{"compound": "CrN", "space_group": "P6_3/mmc", "system": "(10-11) surface plane, Cr-terminated, with CrN beneath", "method": "r2SCAN meta-GGA", "workfunction [eV]": 4.19}
{"compound": "La2PdPtZn4", "space_group": "Amm2", "system": "(102) surface plane, Zn-terminated, with PdZn beneath", "method": "r2SCAN meta-GGA", "workfunction [eV]": 4.08}
{"compound": "Ag2CuAsSe4", "space_group": "I-4", "system": "(110) surface plane, terminated by half a plane of Se, with AgAs beneath", "method": "r2SCAN+rVV10", "workfunction [eV]": 5.23}
{"compound": "MgAgAu4", "space_group": "C2/m", "system": "(110) surface plane, terminated by half a plane of Au, with Ag beneath", "method": "r2SCAN meta-GGA", "workfunction [eV]": 4.48}